DFT results

A neutral In vacancy (next to 1 In and 3 Te) in InGaSTe (space group Pm) (32-atom cell, from the pure elements) was studied in GAM (remark: doubtful: it includes the strain energy of another functional's geometry), where its defect formation energy equals 0.98 eV.
V_Ge⁰ in orthorhombic Sr3GeSe4 (space group Pmn21, No. 31) (32-atom simulation cell, with respect to the elemental phases) was studied in HSE06 (remark: doubtful: the cell, or its vacuum, may be too small for this result), where its defect formation energy equals 1.19 eV.